formula; symmetry; theory; result
Ca2Cu2Ga; Immm; DFT (r2SCAN); "ρ (I ∥ a) at 300 K 11 μΩ-cm; ρb(300 K) 21 μΩ-cm; ρ (I ∥ c) at 300 K 50 μΩ-cm"
Ti₂Ag; I4/mmm, no. 139; DFT (r2SCAN); "ρ (I ∥ a) at 300 K 26 μΩ-cm; ρ (I ∥ c) at 300 K 18 μΩ-cm"